DFT results

Q: What does MS0 give for Bi substituting for W in WMo3Se7Te (P3m1) (1 in 4) (remark: doubtful: it includes the strain energy of another functional's geometry)?
A: The ΔE_sub is 5.19 eV.